Formula	System	Method	Remark	E_seg relative to a substitutional site in bulk Rh (negative if bound) [eV]
Sc at the Σ5 (210)[001] symmetric tilt grain boundary in fcc Rh	substituting on the most open Rh site, one solute atom per 0.81 nm²	r²SCAN	this method missed its lab check	-0.55